α-cristobalite SiO2(101) with 4.9 single silanols per nm², band of the antisymmetric deformation of CH3 bonded to Si (6 modes per cell) at the reacting site before the step O-SiMe3* + BCl3 → O-BCl2* + SiMe3Cl (earlier: SiMe3(NMe2) binds at O-H and loses NMe2 as HNMe2), 1.6 nm² cell
functional: r2SCAN+rVV10
remark: not checked against measurements
IR intensity per cell from the dynamic dipole normal to the surface: 9.9 km/mol